Simulation summary

LAK on r2SCAN geometries gives an In atom (neighbours O at 2.07, 2.13, 2.21, 2.29, 2.39 and 2.51 Å; nearest metal Ga at 3.08 Å; 4.06 Å from the defect) at an O vacancy (charge +1; the missing O was bonded to 2 In and 1 Ga; nearest metals Ga at 1.3 Å, In at 2.3 Å, In at 3.0 Å, Zn at 3.1 Å and Zn at 3.6 Å) in amorphous InGaZnO4 quenched at 270 K/ps (remark: a learned potential made the glass; it may ionize in a larger cell; this form is never the stable one in HSE06) a s-orbital spin population in the atom's PAW sphere of 0.007 electrons, an on-site p spin magnetisation within the PAW radius of 0.002 electrons and a d-projected spin population within the atomic PAW sphere of 0.000 electrons.